DFT results

Crystal  Symmetry  Theory  Formation energy [eV/atom]
CsRb2Bi2Nb3O12  R32  DFT (r2SCAN)  -2.28
HgBeO2  P-1  r²SCAN+rVV10  -1.64
Hf3Zn2N  Fd-3m  DFT (r2SCAN)  -0.56
GeSiS3  P-1  r²SCAN+rVV10  -0.54